Calculated properties

ωB97X-D3(BJ) predicts that the transition state of the gas-phase insertion NbH3Cp2 + SiH2 → NbH2(SiH3)Cp2 (on the singlet potential energy surface) has a length of the Nb-H bond being cleaved of 1.88 Å, a MBO of the breaking Nb–H bond of 0.45, a d(Nb–Si) of the forming bond of 2.90 Å, a MBO of the forming Nb–Si bond of 0.63, a d(Si–H) of the forming bond of 1.63 Å and a MBO of the forming Si–H bond of 0.50.

PBE0-D3(BJ) gives gaseous NbH(OEt)4 a d(Nb-H), centre to ligand of 1.773 Å, a smallest Nb-O interatomic distance, central atom to ligand of 1.880 Å, an upper end of the range of central Nb to ligand O distances of 1.890 Å, an intrinsic atomic orbital partial charge on the central niobium of 1.60 e and a Bader charge of the central Nb atom of 2.66 e.

ωB97X-D3(BJ) predicts that the gas-phase insertion NbH3Cp2 + SiH2 → NbH2(SiH3)Cp2 has a R_Nb–H (reacting bond in reactant 1) of 1.74 Å, a BO_Mayer(Nb–H) of the reacting bond in reactant 1 of 0.85 and a Hirshfeld charge of Nb in the first reactant of 0.41 e.